1. BaAg2SiS4 in I-42m, (001) surface: r2SCAN valence band maximum below the vacuum level 5.27 eV
2. Zr2TiO6 in P42/mnm, (1 1 0) face: r2SCAN valence band maximum below the vacuum level 7.60 eV
3. RbPt2Te3 in R-3m, (0001) face: r2SCAN+rVV10 valence band maximum below the vacuum level 3.51 eV
4. orthorhombic CaTiO3 in Pnma, (0 0 1) face: r2SCAN valence band maximum below the vacuum level 6.40 eV
5. MgSnBi2 in I-42d, (110) surface: r2SCAN+rVV10 valence band maximum below the vacuum level 4.61 eV
6. Li2ZnGeO4 in Pc, (0 1 0) face: r2SCAN+rVV10 valence band maximum below the vacuum level 6.47 eV
7. Sr3MoO6 in R-3, (21-34) face: r2SCAN valence band maximum below the vacuum level 4.02 eV
8. BaSrBiInO6 in F-43m, (1 1 0) face: r2SCAN valence band maximum below the vacuum level 5.98 eV
9. VO(PO4) in P4/nmm, (0 0 1) face: r2SCAN valence band maximum below the vacuum level 7.93 eV
10. AlSbO4 in Cmmm, (0 1 0) face: r2SCAN valence band maximum below the vacuum level 8.06 eV
11. Sb2AsSe2 in C2/m, (2 0 -1) face: r2SCAN valence band maximum below the vacuum level 4.49 eV
12. SrCd2As2 in P-3m1, (10-11) face: r2SCAN valence band maximum below the vacuum level 3.94 eV